First-principles data

SrCa2Tl2As4 (C2/m) | PET-OMat-S (machine-learned potential) | G$_{Hill}$: 18.23 GPa | aggregate Young's modulus Y (VRH): 46.01 GPa | Voigt-Reuss-Hill Poisson ratio ν$_{VRH}$: 0.262 | longitudinal wave velocity of the polycrystalline aggregate: 3.279 km s⁻¹ | polycrystalline transverse sound velocity: 1.863 km s⁻¹ | Debye temperature from elastic constants: 196.8 K
beryllium zinc sulfide BeZn$_3$S$_4$ (R3m) | GGA-PBEsol (remark: without LO-TO splitting) | maximum zone-center phonon frequency (no LO-TO splitting): 592 cm-1
intermetallic RhCuAl$_6$ (P4/mmm) | GGA-PBEsol | electronic density of states near the Fermi level (within about 0.2 eV): 0.399 states/eV per atom
Sn2Hg2STe2Se (Pm) | PET-MAD-S 1.6 (machine-learned potential) (remark: doubtful: it includes the strain energy of another functional's geometry) | ΔH$_f$: -0.20 eV atom⁻¹
Ni$_2$Ru$_2$GeSi (P4mm) | HSE | calculated bandgap: 0.00 eV
cesium lutetium sulfide CsLuS$_2$ (P6$_3$/mmc) | PET-OMat-S (machine-learned potential) (remark: without LO-TO splitting) | maximum zone-center phonon frequency (no LO-TO splitting): 280 cm-1
Pb$_4$S$_2$SeTe (P4mm) | v2-sregTM | m$_e$*: 1.08 m0
Pb$_5$Se$_3$Te$_2$ (Immm), pressurized to 4 GPa | LDA | V/N: 27.2 Å³ per atom